AlB<sub>3</sub>N<sub>2</sub>P<sub>2</sub> (Pmm2)
functional: rVV10
ΔH<sub>f</sub>: 0.04 eV per atom

ScSi2TaO8 (I-4m2)
functional: MACE-MPA-0 (machine-learned potential)
ΔH<sub>f</sub>: -3.10 eV per atom

SbNbS<sub>4</sub> (P-6m2)
functional: rVV10
ΔH<sub>f</sub>: -0.54 eV per atom

Ta<sub>6</sub>CN<sub>2</sub> (P312)
functional: SevenNet-0 (machine-learned potential)
ΔH<sub>f</sub>: -0.83 eV per atom

HoNi6Ge4Si2 (P6/mmm)
functional: PBE
ΔH<sub>f</sub>: -0.45 eV per atom

Sr<sub>2</sub>ZrHfO<sub>6</sub> (P4/mmm)
functional: PBEsol
ΔH<sub>f</sub>: -3.39 eV per atom

In<sub>4</sub>Te<sub>2</sub>SeS, two-dimensional structure
functional: PBE
ΔH<sub>f</sub>: -0.42 eV per atom

Pb<sub>3</sub>SO<sub>6</sub> (Cmcm)
functional: r2SCAN+rVV10
ΔH<sub>f</sub>: -1.54 eV per atom
experiment: Pb3SO6 (P21/m): formation enthalpy = -1373.1 kJ/mol, or -1.4231 eV/atom (298 K)